Computed values

crystal  symmetry  system  method  remark  result  lab value
Si1 Zr2  I4/mcm  Sr-for-Zr substitution, 1/16 substitution  DFT (PBEsol)  -  density of states within about 0.4 eV of the Fermi level 0.749 states/eV per atom  -
SrPtZn  P-6m2  In substituting for Zn, 1 in 8  optB88-vdW  -  density of states within about 0.4 eV of the Fermi level 0.409 states/eV per atom  -
As3 K2 Mo3  P-6m2  -  r2SCAN meta-GGA  -  density of states within about 0.4 eV of the Fermi level 0.497 states/eV per atom  -
Ta3MoZn8  P3m1  neutral Zn vacancy (site 4 of 4), 36-atom cell  r2SCAN+SOC  -  density of states within about 0.4 eV of the Fermi level 0.447 states/eV per atom  -
Y6GeTe3Se2  C2/m  I substituting for Te (site 1 of 2), 1 in 9  r2SCAN meta-GGA  -  density of states within about 0.4 eV of the Fermi level 0.397 states/eV per atom  -
Nb3 Te8 V1  -  2D sheet  r2SCAN meta-GGA  not the ground state  density of states within about 0.4 eV of the Fermi level 0.414 states/eV per atom; spin polarisation near the Fermi level 12.29 %; largest spin moment on one atom 2.116 μB  -
Al1 In5  Cmmm  neutral missing Al atom, supercell size: 36 atoms  r2SCAN+SOC  -  density of states within about 0.4 eV of the Fermi level 0.438 states/eV per atom  -
Ga5 Ti5 Zn2  C2/m  Ta-for-Ti substitution (next to 6 Ga, 2 Ti and 4 Zn), x_Ta = 6.67%  DFT (PBEsol)  -  density of states within about 0.4 eV of the Fermi level 0.600 states/eV per atom  -
B3 Sn1 Ta4  P63/mmc  neutral missing Ta atom (3-fold site), supercell size: 48 atoms  HSE03  -  density of states within about 0.4 eV of the Fermi level 0.219 states/eV per atom  -
Cu2 O3 Sr1  Cmmm  F-for-O substitution (3-fold site), 1/18 substitution  r2SCAN meta-GGA  -  density of states within about 0.4 eV of the Fermi level 0.307 states/eV per atom  -
Ge2 La1 Pd1 Zn1  I-4m2  Ga-for-Zn substitution, 1/5 substitution  r2SCAN meta-GGA  -  density of states within about 0.4 eV of the Fermi level 0.229 states/eV per atom  -
Nb1 S3 Se5 W3  Pm  -  rev-vdW-DF2  -  density of states within about 0.4 eV of the Fermi level 0.278 states/eV per atom  -
BaFeNiP2  C2  -  r2SCAN+rVV10  -  density of states within about 0.4 eV of the Fermi level 0.520 states/eV per atom; largest spin moment on one atom 2.354 μB  -
Al6 Co5  C2/m  Pt-for-Co substitution (14-fold site), 1/15 substitution  DFT (PBEsol)  -  density of states within about 0.4 eV of the Fermi level 0.451 states/eV per atom  -
Cr4 In1 Ni1 Se8  F-43m  -  DFT-LDA  doubtful  density of states within about 0.4 eV of the Fermi level 0.415 states/eV per atom; spin polarisation near the Fermi level 71.21 %; largest spin moment on one atom 3.197 μB  -
Ba1 P1 Pd1  P-6m2  neutral missing Pd atom, supercell size: 24 atoms  r2SCAN+SOC  doubtful  density of states within about 0.4 eV of the Fermi level 0.573 states/eV per atom  -
Au3 La2 Zn6  P31m  neutral Au-on-Zn antisite defect (8-fold site), supercell size: 33 atoms  HSE06 hybrid DFT  -  density of states within about 0.4 eV of the Fermi level 0.486 states/eV per atom  -
Al2 Fe5 Ga1  I4/mmm  -  DFT (PBEsol)  -  density of states within about 0.4 eV of the Fermi level 1.018 states/eV per atom; spin polarisation near the Fermi level -29.24 %; largest spin moment on one atom 2.207 μB  -
In4 Mg4 Sn1  I4/mmm  neutral interstitial Mg, supercell size: 27 atoms  r2SCAN meta-GGA  -  density of states within about 0.4 eV of the Fermi level 0.356 states/eV per atom  -
C5 Hf6 N2 Ti1  Cm  neutral missing N atom (next to 6 Hf), supercell size: 42 atoms  HSE03  -  density of states within about 0.4 eV of the Fermi level 0.166 states/eV per atom  -
In1 Pd1 Pt1 Sc1  F-43m  Tl-for-In substitution, 1/8 substitution  DFT (PBEsol)  -  density of states within about 0.4 eV of the Fermi level 0.486 states/eV per atom  -
Co1 Pd1 Ti2  P4/mmm  Ta-for-Ti substitution, 1/16 substitution  r2SCAN+rVV10  doubtful  density of states within about 0.4 eV of the Fermi level 0.870 states/eV per atom; spin polarisation near the Fermi level 19.90 %; net spin moment of the cell 4.984 μB; largest spin moment on one atom 1.289 μB  -
Ge1 Nb5  Cmmm  -  r2SCAN+SOC  -  density of states within about 0.4 eV of the Fermi level 0.813 states/eV per atom  -
Nb1 Ni8 Pt3  P3m1  -  DFT (PBEsol)  -  density of states within about 0.4 eV of the Fermi level 1.331 states/eV per atom; spin polarisation near the Fermi level -28.37 %; largest spin moment on one atom 0.526 μB  -
Mn1 Ni3 S4  P-43m  Se-for-S substitution, 1/16 substitution  MS-PBEl  -  density of states within about 0.4 eV of the Fermi level 0.573 states/eV per atom  -
Ag1 F6 Pd1 Rb2  I4/mmm  neutral interstitial Ag, supercell size: 30 atoms  HSE06 hybrid DFT  doubtful: the run may have ended in a false, metastable or unconverged electronic or spin state  density of states within about 0.4 eV of the Fermi level 0.115 states/eV per atom  -
Co4 Ni2 Pd3 Pt3  P1  -  DFT (PBEsol)  -  density of states within about 0.4 eV of the Fermi level 1.173 states/eV per atom; spin polarisation near the Fermi level -57.00 %; largest spin moment on one atom 1.962 μB; energy of mixing from Co2Pd3Ni and Co2Pt3Ni in the Cm structure -14.25 meV/atom  -
9R-BaRuO3  -  Y-for-Ba substitution (site 2 of 2), 1/6 substitution  r2SCAN meta-GGA  -  density of states within about 0.4 eV of the Fermi level 0.564 states/eV per atom  -
Cu3 Ir4 O12  Im-3  Rh-for-Ir substitution, 1/8 substitution  HSE06 hybrid DFT  doubtful: the cell isn't fully relaxed  density of states within about 0.4 eV of the Fermi level 0.099 states/eV per atom; spin polarisation near the Fermi level -93.18 %; net spin moment of the cell 18 μB; largest spin moment on one atom 0.857 μB  -
Ag1 Al1 Au1 Y1  F-43m  neutral Y-on-Au antisite defect, supercell size: 32 atoms  r2SCAN meta-GGA  -  density of states within about 0.4 eV of the Fermi level 0.369 states/eV per atom  -
CuAl2-type FeSn2  -  -  HSE06 hybrid DFT  not the ground state  density of states within about 0.4 eV of the Fermi level 0.302 states/eV per atom; spin polarisation near the Fermi level 0.66 %; largest spin moment on one atom 2.687 μB  ordered moment = 1.64 μB (C16 (CuAl2 type), for Fe, 5 K)
Co5 Ru1 Ta2  Cmmm  W-for-Ta substitution, 1/8 substitution  HISS  -  density of states within about 0.4 eV of the Fermi level 0.223 states/eV per atom  -